First-principles data

r2SCAN+rVV10 run on periodic (001) heterostructure of rutile-structured TiO2 and ZrO2, 7 and 1 cation planes in turn, stress-free, space group Pmna (remark: not checked against measurements) finished: share of O in the valence band edge = 0.97, share of Ti in the conduction band edge = 0.95
RPBE + transition-state theory with a kT/h prefactor run on •Ga≡N3 defect near the Al2O3/Al0.25Ga0.75N(0001) interface, 0.9 Å into the Al0.25Ga0.75N from interface 1, the Ga face, (0001), of Al0.25Ga0.75N against Al2O3, total charge 0, reaction: Ga• + H2 → Ga-H + H (remark: one path at one site in one model; not checked against measurements) finished: log10 of the zero-point-corrected forward rate per second (at 125 °C) = 6.1, log10 of the zero-point-corrected forward rate per second (at 400 °C) = 9.1